Computed values

ScInO3 in R3c / DFT-PBE / conduction-band effective mass: 0.39 mₑ
ordered Zn0.75Hg0.25Te in P6_3mc / DFT-PBEsol / conduction-band effective mass: 0.06 mₑ
ordered InSe0.75S0.25 in Pm / DFT (LDA) (remark: doubtful: the gap is so narrow that the bands may be inverted) / conduction-band effective mass: 0.06 mₑ
SnSi5C4Ge2 in R3 / DFT-r2SCAN / conduction-band effective mass: 0.37 mₑ
ordered In0.5Al0.5Sb in R3m, biaxially strained by +1.5% in the (0001) plane / DFT-PBEsol / conduction-band effective mass: 0.03 mₑ
Ba2AsTaO6 in Fm-3m / DFT (LDA) (remark: doubtful) / conduction-band effective mass: 0.73 mₑ
Ga2InP3 in P3m1, -2.25% biaxial strain in the (0001) plane / GLLB-SC (remark: doubtful) / conduction-band effective mass: 0.12 mₑ
MgCdGe2O4 in Pm, keeping the MgCdSn2O4 lattice / DFT-PBE / conduction-band effective mass: 0.37 mₑ
InGa2AlO6 in R3, biaxially strained by +0.5% in the (0001) plane / PW91 / conduction-band effective mass: 0.22 mₑ
InGa3AlP5 in R3m, +2.25% biaxial strain in the (0001) plane, other dimensions held / DFT-PBEsol / conduction-band effective mass: 0.14 mₑ
ordered MoS1.5Se0.5 in P3m1, +3% (0001) biaxial strain, out-of-plane dimension fixed / PBE+D3(BJ) / conduction-band effective mass: 0.59 mₑ
ordered Zr0.5Ti0.5Se2 in Pmmn / DFT-r2SCAN / conduction-band effective mass: 1.26 mₑ